{"compound": "rhodium aluminide", "space_group": "Pm-3m", "system": "Pt in solid solution, Δμ_i ≤ 0 and vacancy E_f ≥ 0 as the only bounds on the rich limits, no limits from other compounds", "method": "optB86b-vdW on r2SCAN geometries", "remark": "the same calculation in r2SCAN missed its lab check; this route is in doubt", "equilibrium E_a for Rh-vacancy-assisted diffusion from the ground-state site, Rh-rich [eV]": 5.21, "equilibrium activation energy for diffusion by the Al vacancy mechanism, relative to its most stable site (Rh-rich limit) [eV]": 2.48, "equilibrium activation energy for diffusion by the Rh vacancy mechanism, relative to its most stable site (Al-rich limit) [eV]": 3.17, "equilibrium E_a for Al-vacancy-assisted diffusion from the ground-state site, Al-rich [eV]": 7.37}
{"compound": "RhSi", "space_group": "Pnma", "system": "dissolved Re, rich limits set by the pure elements or spontaneous vacancies, ignoring other compounds", "method": "PBEsol on r2SCAN geometries", "remark": "the same calculation in r2SCAN missed its lab check", "equilibrium E_a for Rh-vacancy-assisted diffusion from the ground-state site, Rh-rich [eV]": 5.65, "equilibrium activation energy for diffusion by the Rh vacancy mechanism, relative to its most stable site (Si-rich limit) [eV]": 3.88}